Calculated properties

formula, system, theory, remark, result
amorphous HfO2 bearing 6.7 fluorine atoms per square nanometer, "reaction [C4H9S]* + MoO2Cl2 → Cl* + [C4H9S]MoO2Cl at a full inhibitor layer of butanethiol (bound by BuSH + F* → C4H9S* + HF; 4.2 per nm²), less one molecule per cell,, surface cell area 1.19 nm²", rev-vdW-DF2//r2SCAN+rVV10, not checked against measurements; one patch of a glass that a learned potential made; other bonds change too; the slab has a lower form, ΔE_r for forming the adsorbed products from the non-interacting reactants -0.65 eV; reaction energy between isolated reactants and isolated products 0.27 eV
pristine TiN(100), "reaction Ru(EtCp)(NC4H4) → Ru(NC4H4)* + EtCp* (Ru(EtCp)(NC4H4) = (ethylcyclopentadienyl)(pyrrolyl)ruthenium), surface cell area 1.16 nm²", r2SCAN+rVV10, not checked against measurements, ΔE_r for forming the adsorbed products from the non-interacting reactants -1.71 eV
amorphous SiO2 with 4.1×10¹⁴ OH/cm², "reaction [C6H5O]* + MoCl5 → Cl* + [C6H5O]MoCl4 at a full inhibitor layer of phenol (bound by phenol + OH* → C6H5O* + H2O; 4.1 per nm²), less one molecule per cell,, surface cell area 1.45 nm²", optB88-vdW//r2SCAN+rVV10, not checked against measurements; one patch of a glass that a learned potential made; the slab has a lower form, ΔE_r for forming the adsorbed products from the non-interacting reactants -0.72 eV; reaction energy between isolated reactants and isolated products 0.51 eV